Calculated properties

According to DFT-LDA, trigonal K3HCl2 in P-3m1 (+1.5% [11-20] uniaxial strain) has a strain-induced change in total energy of 0.358 meV per atom and a uniaxial stress (+ tensile, − compressive) of 0.301 GPa.

At the GGA-PBEsol level, monoclinic ordered Mg0.75Zn0.25Se0.25Te0.75 in Cm (+0.75% (100) biaxial strain) shows a strain-induced change in total energy of 0.763 meV per atom and a mean in-plane stress (negative in compression) of 0.537 GPa.